DFT results

compound; symmetry; case; functional; remark; result
F on N's site in a stack of amorphous HfO2 between TiN(001) electrodes with 5.2 more O per nm²; -; outermost electrode layer at interface 1, site coordinated by 1 Hf + 5 Ti, 8.6×10¹³ cm⁻²; r²SCAN; "one site in one model; includes another atom's leaving its site"; "minimum bond length at the F atom (F–Ti bond) 2.23 Å; charge state of the F atom by Bader charge partitioning -0.84 e"
layered hexagonal (held flat) AlN with Zr on 18.8% of the cation sites and compensating vacancies on 6.25% of the cation sites; -; stress-free, one quasi-random Al36Zr9N48 cell; HSE06 on r2SCAN+rVV10 geometries; not checked against measurements; relative energy with respect to the wurtzite phase 98.8 meV per formula unit
P21/c-HfO2; -; film constrained in plane to the (111) net of the polar phase, biaxially strained by 0%, in its own energetically favored orientation; r2SCAN+rVV10; the monoclinic phase is strongly distorted; "⟨Z*⟩ of Hf 5.20 e; ⟨Z*⟩ of O -2.60 e"
amorphous-phase HfSiO4; -; one N2 molecule, lowest-energy site in one cell, centered 2.97 Å from the nearest atom of the pristine glass, shortest contact N–Hf 2.65 Å; r2SCAN on r2SCAN+rVV10 geometries; "not checked against measurements; a learned potential made the glass"; solution energy E_sol (gas-phase reference, negative = bound) -0.12 eV
the gas-phase ligand exchange Ir(acac)(CO)2 + SiH2I2 → IrI(CO)2 + SiH2IOC(CH3)(CHC(CH3)(O)); -; acac: acetylacetonate; PW6B95-D3(BJ)//ωB97X-D3(BJ); not checked against measurements; H(TS) − ΣH(isolated starting reactants) at 298 K for step 1 of 2 on the singlet path 67.2 kJ mol⁻¹
ion-pair production in the gas phase (e + RuCl2Br2 → RuClBr2⁺ + Cl⁻ + e); -; -; B2GP-PLYP-D3(BJ)//ωB97X-D3(BJ); "not checked against measurements; a ground state's spin is unsure"; 0 K thermochemical threshold energy 8.16 eV
nitrogen substituting for oxygen in amorphous InGaZnO4 with a low density of 4.75 g/cm³; -; O position with an original first shell of Ga at 1.83 Å, Zn at 2.00 Å and In at 2.06 Å, EC − EF = 0, w.r.t. ½N2 and ½O2; HISS; "a learned potential made the glass; not checked against measurements, and a related check on crystals missed; a single hole may be bound too weakly; one site in one model"; defect formation energy, q = 0 4.45 eV
the Σ5 (210)[001] symmetric tilt grain boundary in rock-salt TiN; -; -; RPBE; not checked against measurements; interfacial energy of the grain boundary 1.374 J/m2
the gas-phase dissociative ionization e⁻ + InMe2(O2CH) → InMe(O2CH)⁺ + CH3 + 2 e⁻; -; -; PBE0-D3(BJ)//ωB97X-D3(BJ); not checked against measurements; 0 K thermochemical threshold energy 9.44 eV
one CO molecule on free-standing monolayer h-BN with a triangular nine-atom hole (six B and three N) whose 9 rim atoms each carry one H; -; in its physisorption well on the way in; r2SCAN+rVV10; -; theoretical Γ-point band gap (96-atom sheet supercell) 3.29 eV
gas-phase dissociative ionization e⁻ + nacnac → CH3NC(CH3)CHCCH3 + NMe⁺ (rearranged) + 2 e⁻; -; parent molecule: the neutral radical of the N,N'-dimethyl-2,4-pentanediiminato ligand; r2SCAN-D4//ωB97X-D3(BJ); not checked against measurements; 0 K thermochemical threshold energy 11.58 eV
single Ge-for-Ta substitution 4.2 Å under the terminating Si plane of TaSi2(10-12); -; -; rev-vdW-DF2; this method missed its lab check on pure metals; reaction energy ΔE for host + Ge(s) → Ge-substituted host + Ta(s) 4.28 eV
Σ5 (310)[001] symmetric tilt grain boundary in diamond-cubic Si; -; -; r²SCAN; not checked against measurements; "interfacial energy of the grain boundary 0.402 J/m2; grain boundary excess volume per unit area 0.14 Å"
clean Cu(111); -; "reaction Hf(NMe2)4 → Hf(NMe2)3* + NMe2* (Hf(NMe2)4 = tetrakis(dimethylamido)hafnium) at a full inhibitor layer of methanethiol (bound by MeSH → CH3S* + ½ H2; 6.1 per nm²), less one molecule per cell,, surface cell area 1.48 nm², p = 10 Pa"; transition-state theory on rev-vdW-DF2//r2SCAN+rVV10; "not checked against measurements; the inhibitors move aside, over an unknown barrier; the product can fall back, so it assumes a further step that takes 1 s; with estimated vibrations"; "log10(r_net / s⁻¹) per site at 150 °C, competing reactions neglected -20.8; log10(r_net / s⁻¹) per site at 250 °C, competing reactions neglected -20.3; log10(r_net / s⁻¹) per site at 350 °C, competing reactions neglected -20.0"
reaction Ta(N(CH3)2)(NH2)* → Ta(N(CH3)2)* + NH2* on N-terminated ε-TaN(10-11); -; -; optB88-vdW//rev-vdW-DF2; the same calculation in rev-vdW-DF2 missed its lab check; ETS − EIS, with the adsorbed reactant as initial state 0.81 eV
hydrogenated amorphous silicon carbide (SiC:H) with 42% H (modelled as Si40C44H60); -; reaction Si-Si + H2 → Si-H + H-Si of one molecule with one Si-Si bond, at one 2.41 Å bond picked as typical, with the attacked Si bonded to 3 C and 1 Si, and the leaving Si to 3 C and 1 Si at angles of 100°, 104° and 118° to the bond; PBE0-D3(BJ) on r2SCAN+rVV10 geometries; "not checked against measurements; the glass is a bond-switching model; other bonds change too; the molecule is no longer intact at the start"; energy of the unreacted molecule adjacent to the bond vs. the isolated molecule and guest-free glass 1.66 eV
TiB2; P6/mmm; Cu on Ti's site; RPBE on r2SCAN geometries; "not checked against measurements; may not be converged with the cell's size"; heat of solution of copper (references: bulk Cu and bulk Ti) 4.86 eV
wurtzite-type Al0.75Sc0.25N with yttrium substituted on 16.7% of the cation sites; -; (0001) film, εxx = εyy = +3%, single SQS cell (Al28Sc12Y8N48); r2SCAN+rVV10; the same calculation in HSE06 missed its lab check; theoretical VBM–CBM gap (counting any defect levels) 2.84 eV
short-circuited capacitor of tetragonal P4mm PbTiO3(001) with Rh-terminated RhAl(001) electrodes; -; 16 cation planes thick, ending in TiO2 below and PbO above, CsCl-type RhAl strained to fit the film, abrupt single-domain model; r2SCAN+rVV10; "not checked against measurements; the electrode is strained by up to 7.8%; carriers spilled into the film in r2SCAN+rVV10, so barriers and fields reflect a pinned band edge, not the interface"; "ferroelectric modulation of the two-interface mean electron barrier (P↑ minus P↓) 0.61 eV; voltage on the top electrode that equalizes the depths of the two ferroelectric wells, to first order 0.47 V"
F atom adsorbed on Ru(0001) at an O precoverage of 9.8 nm⁻²; -; 1.02 nm² surface supercell; r2SCAN+rVV10//rev-vdW-DF2; the same calculation in rev-vdW-DF2 missed its lab check on clean surfaces; "ΔE_ads (negative for stable adsorption) -3.84 eV; change in adsorption energy relative to the clean surface (positive = weaker binding) 0.37 eV"
bare Mo(110) surface relative to amorphous HfO2 with 6.7 OH nm⁻²; -; initial uptake of MoOF4 with no inhibitor, P_prec = 10 Pa; transition-state theory on r2SCAN+rVV10 (no better than guessing on published processes); "this method missed its lab check on sticking probabilities; first steps on ideal surfaces, not a film's selectivity; one patch of a glass that a learned potential made; this approach missed its lab check on selectivity; uptake on HfO2 may be too high; uptake on Mo(110) may be too high"; "log10 of the ratio of the uptake rate on Mo(110) to that on HfO2 at 250 °C 0.0; log10 of the ratio of the uptake rate on Mo(110) to that on HfO2 at 400 °C 0.0; log10 of the ratio of the uptake rate on Mo(110) to that on HfO2 at 550 °C 0.0"
Ru in place of one Si atom 4.6 Å below the Si-terminated NiSi2(111) surface; -; Ru relaxes off the site; r2SCAN+rVV10 on rescaled rev-vdW-DF2 geometries; the same calculation in rev-vdW-DF2 missed its lab check on pure metals; reaction energy ΔE for host + Ru(s) → Ru-substituted host + Si(s) 0.27 eV
Ga2O3 with an amorphous structure; -; Ga atom (bonded to 5 O at 1.86 to 2.15 Å), quenched structure 4, no defects; HSE06 on r2SCAN geometries; "such values missed their lab check; a learned potential made the glass"; ⁷¹Ga QCC (C_Q) -12.2 MHz
[Al(C2O4)3]³⁻(aq); -; "octahedral, singlet, ligand bound by 6 carboxyl O; ligand, in any protonation state: oxalate"; ωB97M-V/SMD//B3LYP-D4 with no outer waters; -; "highest occupied molecular orbital (HOMO) energy -9.835 eV; orbital energy of the possibly diffuse LUMO 0.960 eV; implicit solvation energy -1408.5 kJ mol⁻¹; dipole moment in the center-of-mass frame 0.04 D"